Simulation summary

Cs2MgF4 [I4/mmm], anion: F by DFT (r2SCAN) -> ΔE_rxn for hydrolytic decomposition yielding HF 0.45 eV per H₂O
β-NaCaAlF6, anion: F by DFT (r2SCAN) -> ΔE_rxn for hydrolytic decomposition yielding HF 0.40 eV per H₂O